First-principles data

| Compound | Space group | Functional | V/N [Å3/atom] |
|---|---|---|---|
| Mg5VO6 | C2/m | r²SCAN+U | 9 |
| ZrTiO4 | #13 | DFT-r2SCAN | 11 |